crystal & space group & case & theory & remark & result \\
\hline
Sn3SiGe2O12 & P2 & - & SevenNet-0 (machine-learned potential) & doubtful: the cell and its end members may not have kept one structure & mixing energy relative to SnSiO$_{4}$ and SnGeO$_{4}$ in the P2 structure 3.248 meV atom⁻¹ \\
cubic magnesium manganese oxide (Mg$_{3}$MnO$_{4}$) & #221 & iron-on-manganese substitution, 1-in-4 replacement & DFT (PBEsol) & - & net magnetic moment of the simulation cell (spin only) 1 Bohr magnetons; maximum local spin moment 4.245 Bohr magnetons \\
orthorhombic WSiGe & #65 & (010) surface plane, film 8.0 angstroms in thickness & DFT-LDA & - & DOS within ~0.2 eV of E$_{F}$ 0.461 states/eV per atom \\
CuAu2 & C2/c & (001) surface, 9.1 Å film & DFT (PBEsol) & - & average nearest-neighbor distance ⟨d$_{NN}$⟩ 2.695 Å; extent of the slab's atomic coordinates along the surface normal 6.915 Å; minimum nearest-neighbour distance 2.671 Å \\